DFT (PBE) predicts that geikielite (magnesium titanate) has a static k value of 19.8. In experiments on it, the static permittivity is 17 (ceramic, at 5 GHz).
DFT (PBEsol) predicts that ferroelectric LiTaO3 (R3c) has a static k value of 40.4. When it is measured, the static permittivity is 43 (trigonal, single crystal).
DFT (PBE) predicts that orthorhombic Cu<sub>3</sub>TaSe<sub>2</sub>S<sub>2</sub> (Cmm2) has a static k value of 6.7.
DFT (PBE) predicts that cubic NaLiSe (F-43m) has a static k value of 8.7.
DFT (PBE) predicts that tetragonal K<sub>2</sub>Li<sub>2</sub>HfTiN<sub>4</sub> (I-42m) has a static k value of 12.1.
DFT (PBE) predicts that orthorhombic BaCaPb<sub>2</sub>Ti<sub>4</sub>O<sub>12</sub> (Amm2) has a static k value of 28.7.
r²SCAN+D3(BJ)-ATM predicts that tetragonal Ga<sub>2</sub>PSb (I-42d) has a static k value of 13.8.
DFT (PBE) predicts that rhombohedral lithium bismuthate (LiBiO<sub>3</sub>) (R-3) (remark: doubtful) has a static k value of 15.1.